r2SCAN on HSE06 geometries predicts that F on O's site next to a vacancy of Si in α-quartz SiO2 (P3221) (charge 0, spin 1/2, about C1 symmetry, nucleus: O with 1 O at 1.45 Å and 1 Si at 1.69 Å, 2.81 Å from the atom with the most spin) (remark: in a test radical the isotropic part was over 25% off the all-electron value) has an isotropic ¹⁷O HFCC of -11.4 MHz and a ¹⁷O anisotropic HFCC A<sub>aniso</sub> (A∥ = A<sub>iso</sub> + 2A_aniso) of -3.69 MHz.